Computed values

Q: What does AM05 give for Ta substituting for Nb (15-fold site) in Nb4Cu3 (space group Cmmm) (1 in 16) (remark: doubtful: it includes the strain energy of another functional's geometry)?
A: The ΔE_sub is -0.02 eV.

Task: estimate the r2SCAN meta-GGA result for Ba4OZn(001) (space group Cmcm) (d_slab = 10.7 Å).
Answer: WF 2.28 eV

Task: estimate the BEEF-vdW result for zirconium replacing aluminum (Zr_Al) in aluminum diboride (space group P6/mmm) (1 out of 18).
Answer: DOS within ~0.4 eV of EF 0.114 states/eV per atom

Task: estimate the r2SCAN meta-GGA result for HfMoN2(11-20) (space group P-6m2) (d_slab = 8.8 Å).
Answer: WF 4.11 eV

Q: What does DFT (PBEsol) give for a thin film exposing the (001) face of Au2Ba3Ge4 (approximately 9 Å thick, indexed in the unit cell of the ordered structure)?
A: The a-axis lattice constant is 4.411 angstrom, the lattice parameter b is 12.39 angstrom, the avg. NN distance rNN is 2.812 angstrom and the separation of the outermost nuclei along the surface normal is 6.599 angstrom.

Task: estimate the r2SCAN meta-GGA result for FeNi6Pt2 (space group C2/m).
Answer: formation energy per atom -0.09 eV/atom

Q: What does r²SCAN+SOC give for a neutral tin-on-zinc antisite (Sn_Zn) in BaSb2SnZn (space group Cc) (calculated in a cell of 30 atoms)?
A: The DOS within ~0.4 eV of EF is 0.215 states/eV per atom.

Q: What does Stillinger-Weber (force field) give for Cd2HgS2Se (space group Cmc2_1)?
A: The volume is 25.9 Å³ per atom.

Task: estimate the BEEF-vdW result for antimony replacing silicon (Sb_Si) (site 1 of 4) in HfSi4TiW2 (space group Pm) (1 out of 16) (remark: doubtful: it includes the strain energy of another functional's geometry).
Answer: ΔE_sub 2.46 eV

Q: What does SevenNet-l3i5 (machine-learned potential) give for Ca5MgTeS5 (space group Cm)?
A: The volume is 24.1 Å³ per atom.

Task: estimate the r2SCAN meta-GGA result for Ag15In4Sn (space group P4/mmm).
Answer: DOS within ~0.4 eV of EF 0.290 states/eV per atom

Q: What does r2SCAN meta-GGA give for phosphorus replacing sulfur (P_S) (site 2 of 2) in Ca5S6Sr (space group C2/m) (1 out of 24)?
A: The calculated widest DOS gap near the Fermi level EF is 1.701 eV and the calculated E_gap (HOMO-LUMO) is 0.656 eV.

Task: estimate the HSE06 hybrid DFT result for In2O6SnSr (space group R3).
Answer: calculated widest DOS gap near the Fermi level EF 3.014 eV and calculated E_gap (HOMO-LUMO) 3.014 eV

Task: estimate the r²SCAN+SOC result for the (101) surface of W2Mo (space group I4/mmm) (11.9 Å film).
Answer: surface formation energy 3.89 J m-2

Task: estimate the SevenNet-l3i5 (machine-learned potential) result for a neutral Hf interstitial in HfCuGeSi (space group P4/nmm) (32-atom cell, from the pure elements).
Answer: ΔEf 2.85 eV

Q: What does r2SCAN meta-GGA give for silicon replacing gallium (Si_Ga) (6-fold site) in Ca3Cu2Ga9 (space group Immm) (x_Si = 11.1%)?
A: The DOS within ~0.4 eV of EF is 0.291 states/eV per atom.

Q: What does r2SCAN meta-GGA give for CoPd2 (space group C2/m)?
A: The minimum interatomic distance is 2.422 angstrom.

Q: What does HSE06 hybrid DFT give for mercury replacing aluminum (Hg_Al) in AlCu4 (space group P2_13) (1 out of 8)?
A: The DOS within ~0.4 eV of EF is 0.233 states/eV per atom.

Task: estimate the HSE06 hybrid DFT result for MoNi2(10-10) (space group P6/mmm) (d_slab = 10.5 Å) (remark: doubtful: it includes the strain energy of another functional's geometry).
Answer: surface formation energy 2.71 J m-2

Task: estimate the DFT (PBEsol) result for Cu2InLaO4 (space group P-3m1).
Answer: bulk modulus B 113 GPa

Task: estimate the DFT-LDA result for GeTaTi (space group I4/mmm) (remark: doubtful: it includes the strain energy of another functional's geometry).
Answer: formation energy per atom -0.50 eV/atom

Q: What does SevenNet-0 (machine-learned potential) give for IrNi (space group I41/amd)?
A: The formation energy per atom is 0.01 eV/atom.

Q: What does r²SCAN+SOC give for BaGe2IrRu(100) (space group I-4m2) (d_slab = 17.1 Å) (remark: doubtful: it includes the strain energy of another functional's geometry)?
A: The surface formation energy is 1.45 J m-2.

Q: What does HSE03 give for a neutral arsenic vacancy (V_As) in AsGeRu2Sr (space group I4mm) (calculated in a cell of 25 atoms)?
A: The DOS within ~0.4 eV of EF is 0.384 states/eV per atom.